Computed values

Calculations on BaPr<sub>2</sub>FeS<sub>5</sub> (#140) with DFT-PBE yield a volume of 23.6 Å³ per atom.

With PET-OMAD-S (machine-learned potential), we obtain for Ag<sub>11</sub>CuSn<sub>4</sub> (#42) a shear modulus (Hill average) of 26.52 GPa, a Young's modulus (Hill average) of 72.66 GPa, a Poisson's ratio (Hill average) of 0.370, a longitudinal speed of sound in a polycrystal of 3.569 km/s, a transverse speed of sound in a polycrystal of 1.623 km/s and an elastic Debye temperature of 208.7 K.

Calculations on Ca<sub>3</sub>VCAs<sub>2</sub> (#187) with DFT-r2SCAN yield a formation energy of -0.45 eV per atom.

Calculations on ordered Hf<sub>0.6</sub>Ti<sub>0.4</sub>N (#166) ((0001) in-plane biaxial strain of -2.25%) with DFT-PBEsol yield a lattice constant a of 3.038 Å, a lattice constant c of 38.56 Å, a density of 11.34 g/cm³, a mean distance to the nearest neighbour of 2.165 Å, a shortest distance from N to its first shell of neighbours of 2.115 Å and a longest distance from N to its first shell of neighbours of 2.217 Å.

Calculations on NiAs-type MnSe ((0001) in-plane biaxial strain of -1%) with DFT-PBE yield a lattice constant a of 3.747 Å, a lattice constant c of 6.201 Å, a density of 5.900 g/cm³, a mean distance to the nearest neighbour of 2.661 Å, a shortest distance from Mn to its first shell of neighbours of 2.661 Å and a longest distance from Mn to its first shell of neighbours of 2.661 Å. Experiment gives unstrained MnSe (Fm-3m) a density of 5.45 g/cm³. Experiment gives unstrained MnSe (NiAs type, P63/mmc) a = 3.87, c = 6.3 Å (powder, 4.2 K, neutron diffraction).

Calculations on LaGaO<sub>3</sub> (#74) with LDA (VWN) yield a mean electron effective mass of 0.41 electron masses.

With MACE-MPA-0 (machine-learned potential), we obtain for Ga<sub>5</sub>AlN<sub>5</sub>P (#156) ([1-100]–[11-20] shear strain: +1.5%) an energy relative to the unstrained cell of 0.668 meV/atom and a shear stress of 1.126 GPa.

Calculations on LiAgGa<sub>2</sub> (#225) with DFT-PBE yield a density of states within about 0.2 eV of the Fermi level of 0.308 states/eV per atom, an elastic constant C11 of 56.07 GPa, an elastic constant C12 of 56.25 GPa and an elastic constant C44 of 32.85 GPa.

With GFN1-xTB (tight binding), we obtain for hexagonal GaN ((0001) in-plane biaxial strain of +0.75%) an energy relative to the unstrained cell of 0.971 meV/atom and a mean in-plane stress, positive in tension of 1.580 GPa.

With DFT-r2SCAN, we obtain for ScAu<sub>2</sub>CrO<sub>4</sub> (#164) (remark: doubtful: it includes the strain energy of another functional's geometry) a formation energy of -2.00 eV per atom.

Calculations on Ru6Rh7Co (P3m1) (+2% biaxial strain in the (0001) plane, other dimensions held) with DFT-PBE yield a density of states within about 0.4 eV of the Fermi level of 1.292 states/eV per atom, a spin polarisation near the Fermi level of -1.53 %, a largest spin moment on one atom of 1.608 μB and a mean in-plane stress, positive in tension of 11.41 GPa.

Calculations on orthorhombic tridymite (SiO2) (C2221) (+0.75% uniaxial strain along [100]) with PBEsol+D3 yield an energy relative to the unstrained cell of 0.141 meV/atom and a uniaxial stress, positive in tension of 0.360 GPa.

Calculations on InTe (#140) with DFT-PBEsol yield a lattice constant a of 8.309 Å, a lattice constant c of 7.045 Å, a density of 6.622 g/cm³ and a mean distance to the nearest neighbour of 2.998 Å. When it is measured, a = 8.437, c = 7.139 Å (TlSe type, tetragonal) and the density is 6.29 g/cm³ (298 K).

Calculations on LiNaClBr (#160) ((0001) in-plane biaxial strain of -3%) with DFT-PBE (remark: without LO-TO splitting) yield a highest zone-center phonon frequency of 304 cm⁻¹.

With DFT-PBEsol, we obtain for BaZrPb<sub>2</sub>Se<sub>7</sub> (#74) (4.5 GPa) a longest distance from Se to its first shell of neighbours of 3.128 Å and a change in volume of -9.000 %.

With PBE+D3(BJ), we obtain for Si2CO2 (I-4m2) a mean electron effective mass of 0.61 electron masses.